DFT results

At the DFT (PBE) level, InAlScYN4 (Cm, No. 8) (uniaxial ε_[001] = +2.4%, ε⊥ = 0) (remark: doubtful) shows a hole eff. mass (directional harmonic avg.) of 0.467 mₑ.